DFT results

RhCo2Al3 [P-3m1]
functional: DFT-PBE
density of states within about 0.2 eV of the Fermi energy: 0.399 states/eV per atom
intraband plasma frequency ω_p (isotropic average): 4.167 eV
in-plane Drude plasma frequency: 4.159 eV
c-axis Drude plasma frequency: 4.182 eV
ρ × λ (directional average): 17.23 10⁻¹⁶ Ω m²
ρλ figure of merit for basal-plane transport: 17.24 10⁻¹⁶ Ω m²